Computed values

Formula & Space group & Case & Functional & Result & measured \\
\hline
CuInSn2O6 & R3 & neutral In vacancy, 40-atom cell & DFT (r2SCAN) & mean density of states in a window of roughly ±0.4 eV centred on EF 0.329 states/eV per atom & - \\
HfZr3Al12 & Amm2 & - & DFT (r2SCAN) & mean density of states in a window of roughly ±0.4 eV centred on EF 0.268 states/eV per atom; energy of mixing ΔE_mix (reference states: ZrAl₃ and HfAl₃, both in space group Fmmm) 0.216 meV atom⁻¹ & - \\
MoN & P63/mmc & O substituting for N, 1 in 16 & WC & mean density of states in a window of roughly ±0.4 eV centred on EF 0.455 states/eV per atom & - \\
trigonal MnTe (manganese telluride) & P3̄m1, trigonal & - & DFT (r2SCAN) & mean density of states in a window of roughly ±0.4 eV centred on EF 0.084 states/eV per atom; largest single-site spin moment (m_max) 4.168 Bohr magnetons & MnTe (NiAs type, P63/mmc): ordered moment 5 μB (for Mn) \\
trigonal MoVS₄ (molybdenum vanadium sulfide) & P3̄m1, trigonal & - & DFT-LDA & mean density of states in a window of roughly ±0.4 eV centred on EF 0.354 states/eV per atom; spin polarisation in the vicinity of the Fermi level -8.74 %; largest single-site spin moment (m_max) 0.511 Bohr magnetons & - \\
orthorhombic RhIrO₄ (rhodium iridium oxide) & Cmmm, orthorhombic & - & DFT (PBE) & mean density of states in a window of roughly ±0.4 eV centred on EF 0.484 states/eV per atom & - \\
CsSeO4 & I41/amd & neutral Se vacancy, 24-atom cell & DFT (PBEsol) & mean density of states in a window of roughly ±0.4 eV centred on EF 0.551 states/eV per atom & - \\
PbSiGe2 & P-4m2 & - & DFT (PBEsol) & mean density of states in a window of roughly ±0.4 eV centred on EF 0.130 states/eV per atom & - \\